reaction Co(CO)3(NO)(g) + O3(g) → Co(s) + 3 CO2(g) + NO(g); r2SCAN+rVV10//rev-vdW-DF2 (remark: this method missed its lab check, putting depositions too far uphill); ΔE_elec of reaction: -7.88 eV; Gibbs free energy of reaction at 200 °C and 1 bar partial pressure of each gas: -8.89 eV; Gibbs free energy of reaction at 300 °C and 1 bar partial pressure of each gas: -9.11 eV; Gibbs free energy of reaction at 400 °C and 1 bar partial pressure of each gas: -9.32 eV